DFT results

hydroxylated wurtzite ZnO(10$\bar{1}$0) (OH_t 3.0 nm⁻², OH_br 3.0 nm⁻², H$_2$O 3.0 nm⁻²), O atom (in C4H10AlO; bonded to C and Al; accepting an H bond from O) of the adsorbed product of the step O-H* + AlMe2(OiPr) → O-AlMe(OiPr)* + CH4, surface coverage 0.75 nm⁻²
functional: r2SCAN+rVV10
remark: the product may have lower forms
O–C bond length: 1.42 angstrom
O–Al bond length: 1.76 angstrom
r(H···A) as hydrogen-bond acceptor from O–H: 1.68 angstrom
height above the topmost non-hydrogen atom of the adsorbate-free surface: 0.9 angstrom

(110) face of GaAs whose topmost Ga atoms each carry one OH and whose topmost As atoms each carry one H, band of the antisymmetric Mo-O stretch of O bonded to Mo (one mode per cell) at the reacting site after the step O-H* + MoO2Cl2 → O-MoO2Cl* + HCl, 1.4 nm² per periodic cell
functional: rev-vdW-DF2
remark: the product may have lower forms
harm. freq.: 924 cm-1

chlorinated α-Al$_2$O$_3$(0001) surface with 5.1 nm⁻² terminal Cl and 5.1 nm⁻² bridging OH, surface Cl atom (bonded to Al, and to Hf of the adsorbate; accepting an H bond from O; 0.2 Å below the adsorbate-free surface's top heavy atom) beside the adsorbed product of the step O-H* + Hf(NEtMe)4 → O-Hf(NEtMe)3* + HNEtMe, surface coverage 0.73 nm⁻²
functional: PBEsol ΔSCF on r2SCAN+rVV10 geometries
remark: its lab check passed, but had no case like this; the product may have lower forms
E$_B$(Cl 2p3/2) (adsorbate-free surface E$_{vac}$ = 0, calibrated to one experimental line): 205.48 eV

reaction MoHCp(CO)3* → MoHCp(CO)2* + CO* on Mo(110) precovered with 11.4 H per nm², slab cell with a surface area of 1.75 nm²
functional: r2SCAN+rVV10//rev-vdW-DF2
remark: the same calculation in rev-vdW-DF2 missed its lab check on clean surfaces' barriers; the saddle has no imaginary mode on a rigid slab; DFT didn't follow the whole path; the saddle is mainly another motion than the bond's breaking
energy of the activated complex relative to the reactant in the gas phase: -5.04 eV
coverage-induced shift of the transition-state energy from its clean-surface value, both relative to the gas phase: 0.93 eV

SiO$_2$/Si(001) interface (model 3), Si dangling bond (backed by three Si, a centre of the Pb family) near the interface, 0.9 Å into the Si from interface 1, total charge 0, reaction: Si-H + HF → Si-F + H2
functional: r2SCAN + harmonic transition-state theory
remark: one path at one site in one model; the products have a lower arrangement; only H's modes are counted; no tunnelling; not checked against measurements
k$_r$,H/k$_r$,D at 125 °C: 2.1
k$_r$,H/k$_r$,D at 400 °C: 2.0

single H atom adsorbed on W(100)
functional: r2SCAN+rVV10
remark: the slab's magnetism may be an artefact
shortest distance to an W atom at the most stable adsorption site: 1.91 angstrom
adatom height at the lowest-energy site, relative to the outermost atom of the clean surface: 1.43 angstrom
Bader charge in the ground-state adsorption site: -0.49 e
absolute value of the Hirshfeld-projected spin moment on the adatom, most stable site: 0.00 μB

Ni(CH$_2$CHCH$_2$)$_2$(ads) on the mixed Ni–Si termination of NiSi(010) (unit cell edges b < a < c)
functional: rev-vdW-DF2
remark: some starts fell apart, so it may be short-lived
minimum adsorbate–surface Ni–Si distance: 2.16 angstrom
shortest adsorbate-surface Ni-Ni bond length: 2.44 angstrom
minimum adsorbate–surface C–Si distance: 1.94 angstrom
d$_{max}$(Ni-C) within the adsorbate: 2.08 angstrom
longest C–C bond in the adsorbed species: 1.54 angstrom

initially bare tetragonal SrTiO3(001), TiO2-ended, after adsorbing 14.9 HF per nm², 1.21 nm² cell
functional: r2SCAN+rVV10
remark: a rebuilt layer, which a real surface needn't reach
average Bader charge on added H atoms coordinated to 1 O: 0.63 e
d(H-O), mean for added H bonded to 1 O: 0.972 angstrom

single In atom adsorbed at a close-packed step of Pt(100)
functional: transition-state theory on PBEsol with r2SCAN+rVV10's prefactor
remark: the same calculation in r2SCAN+rVV10 missed its lab check on barriers
hopping rate per path along the step edge, at its foot, at 25 °C: 260000 s⁻¹
hopping rate per path along the step edge, at its foot, at 100 °C: 7e+06 s⁻¹
hopping rate per path along the step edge, at its foot, at 250 °C: 2.9e+08 s⁻¹
hopping rate per path along the step edge, at its foot, at 400 °C: 2.3e+09 s⁻¹

F at the coincidence interface of Cu(111) with Ti-terminated TiN(111), substituting on the most open Cu site, one solute atom per 0.66 nm², matched at 4:3 surface cells, rotated by 30°, TiN strained by -2.4% and -2.4%
functional: r2SCAN meta-GGA
remark: not checked against measurements; an idealized interface, with no sites tried inside the TiN; the solute relaxes over 1 Å off that site
E$_{seg}$ vs. substitutional solute in bulk Cu (E$_{seg}$ < 0: segregation favored): -1.63 eV

H$_3$PO$_4$-assisted Si-N hydrolysis step in aqueous etching of SiBN (modeled by the Si(NH$_2$)$_3$-NHBH$_2$ cluster), 3 additional explicit water molecules, 1 M etchant, associative mechanism
functional: ωB97M-V/SMD//B3LYP-D4
remark: this method missed its lab check
electronic complexation energy (reactant complex minus separated reactants): -76.4 kJ/mol
ΔE$_{elec}$ of TS1 (Si-O formation) vs. separated reactants: -55.8 kJ/mol
E$_{el}$(INT1, adduct) − E$_{el}$(separated reactants): -98.3 kJ/mol
second-step (2 H transfers) transition-state electronic energy relative to the reactants at infinite separation: -83.5 kJ/mol
electronic energy of the second intermediate (adduct) relative to the isolated reactants: -154.0 kJ/mol
TS3 electronic energy (H transfer, vs. free reactants): -135.5 kJ/mol

amorphous Ga-Zn mixed oxide with a molar Ga-to-Zn ratio of 1:5, O atom (bonded to 3 Ga; 3.03 Å from the defect) at an O vacancy holding one H (charge +1; as H on metal; the missing O was bonded to 1 Ga and 3 Zn; nearest metals Ga at 1.8 Å, Zn at 2.1 Å, Zn at 2.6 Å, Zn at 2.8 Å and Ga at 3.2 Å)
functional: LAK on r2SCAN geometries
remark: such values missed their lab check; a learned potential made the glass
NQCC C_Q for ¹⁷O: 4.25 MHz

a Ga dangling bond (backed by three N) with added Br near the interface of SiO2 on the polar faces of GaN, 0.7 Å into the GaN from interface 1, the Ga face, (0001), of GaN against SiO2
functional: HSE06 hybrid DFT
remark: one site in one model; one charge is only metastable; a lower structure may be missing; the passivant doesn't stay bonded at the defect; the defect moves or rebonds away from this site; this method missed its lab check
0/-1 CTL relative to the GaN VBM: 3.60 eV

anatase-structured TiO$_2$–SnO$_2$ ordered as a (001) superlattice, 2/1 superlattice, fully relaxed, space group I41/amd, ideal anatase axes with a ≤ b, single domain, 0 K, clamped strain
functional: DFT (PBEsol)
remark: the same calculation in r2SCAN+rVV10 missed its lab check
average total (electronic + ionic) dielectric constant: 51.4
static dielectric constant perpendicular to the layers: 16.7
zero-frequency relative permittivity along a: 68.7
b-axis static dielectric constant: 68.7
static relative permittivity along the c axis: 16.7

α-In$_2$Se$_3$-type monolayer of GaInSe$_3$ (Se-Ga-Se-In-Se from the bottom), homogeneous switching at fixed cell, polar state with the fourfold cation beneath
functional: HSE06 on r2SCAN+rVV10 geometries
remark: not checked against measurements; not at this method's own saddle
energy barrier to reverse the polar form: 428.13 meV per 5-atom cell

MgZn7Se8 (F-43m), Ag on Zn's site, an ordered alloy, on the 4b site with 4 Se neighbours at a mean 2.47 Å
functional: HSE06 hybrid DFT
zero-phonon line (ZPL) for electron capture at q = 0: 1.92 eV
Franck–Condon relaxation energy on electron trapping by the 0 charge state: 0.16 eV
average phonon energy for electron capture in charge state 0: 24 meV
lower bound on the Huang–Rhys factor S for electron capture in charge state 0: 6.5
classical barrier height E$_b$ for radiationless electron capture at defect charge 0: 4.98 eV
E$_{em}$ (radiative e⁻ capture, initial charge 0): 1.77 eV

gas-phase dissociative electron attachment e⁻ + MnCp(CO)(OH2) → MnCp(OH2)⁻ (as loosely held pieces) + CO
functional: ωB97M-V//ωB97X-D3(BJ)
remark: not checked against measurements; a ground state's spin is unsure
0 K thermochemical limit for the reaction: -0.14 eV

beta-Si3N4 (P63/m), Al on Si's site next to C on Si's site, net spin 2 μB at charge +1 and 1 μB at charge 0
functional: r2SCAN meta-GGA
remark: the same atoms are lower as another defect; one charge would lose its carrier to a band; such energies were too low in their lab check
vertical photoluminescence energy for electron capture at charge +1: 4.56 eV
vertical optical transition energy for hole ionization at q = +1: 0.43 eV

monoclinic gallia, point defect S$_{O}$, charge +1, spin 1/2, on the O site with 3 Ga at a mean 1.91 Å, about C1 symmetry, nucleus: Ga with 6 O at 1.92 to 2.06 Å, 3.25 Å from the atom with the most spin
functional: r2SCAN on HSE06 geometries
remark: this charge is never the stable one
nuclear quadrupole coupling constant (NQCC) of gallium-69: 8.07 MHz
Voronoi atomic spin population ρ: -0.003 electrons

clean (11$\bar{2}$0)-oriented AlN surface, reaction AsH3(g) → AsH2* + H* (dissociative adsorption; AsH2 goes to the Al atom and H to the N atom) at two bonded surface atoms (bare Al and bare N), A$_{cell}$ = 1.07 nm²
functional: HSE06-D3(BJ)//r2SCAN+rVV10
remark: its k-points omit Γ, so the gap may be too wide
theoretical thin-slab band gap including surface states before the reaction: 4.75 eV
top of the slab's occupied states referenced to vacuum before the step: -6.55 eV
lowest unoccupied eigenvalue of the slab prior to the step (E$_{vac}$ = 0): -1.80 eV
theoretical band gap of the thin slab at the transition state (surface states included): 4.08 eV
theoretical band gap of the thin slab with adsorbed products (surface states included): 3.38 eV

Ni(PF$_3$)$_4$ on Al-terminated NiAl(100)
functional: optB88-vdW//rev-vdW-DF2
remark: the same calculation in rev-vdW-DF2 missed its lab check on binding energies; some starts fell apart, so it may be short-lived
adsorption free energy in the harmonic approximation at 200 °C and 10 Pa: 0.71 eV
adsorption free energy in the harmonic approximation at 300 °C and 10 Pa: 0.97 eV
adsorption free energy in the harmonic approximation at 400 °C and 10 Pa: 1.23 eV

tantalum substituting for Sc at the Σ3 (112)[1$\bar{1}$0] symmetric tilt grain boundary in L1₂ Al$_3$Sc, solute concentration per unit boundary area: 0.61 nm⁻²
functional: r2SCAN + Landauer transport
remark: this method missed its lab check on pure metals' clean boundaries; may not be converged
RA_doped − RA_clean: 0.030 fΩ m²
areal resistance: 1.81 fΩ m²
mean electron reflection probability: 50.4 %
Landauer–Büttiker conductance per unit area: 0.2786 ×10¹⁵ S/m²

Ta(NtBu)(NEt2)3 adsorbed on fluorinated rutile TiO2(110), with 5.2 terminal F and 5.2 bridging F per nm², undissociated, 0.65 molecules/nm²
functional: RPBE-D3//r2SCAN+rVV10
remark: not checked against measurements; the gap nearly closes, so it's sensitive to the cell and method; depends on the slab's thickness; the surface is metastable, as it has a lower form
adsorption energy E$_{ads}$ (negative = exothermic): -1.91 eV

c-boron nitride, (Mg$_{B}$ + V$_{N}$) complex, charge -1, spin 1/2, about Cs symmetry, nucleus: N with 4 B at 1.54 to 1.58 Å, 1.54 Å from the atom with the most spin, mean of 2 alike
functional: PBEsol on HSE06 geometries
¹⁴N isotropic hyperfine coupling constant: 5.08 MHz
axial part b of the ¹⁴N hyperfine interaction (A∥ = a$_{iso}$ + 2b): 1.74 MHz
¹⁴N nuclear quadrupole coupling constant: 0.17 MHz
Voronoi atomic spin population ρ: 0.031 electrons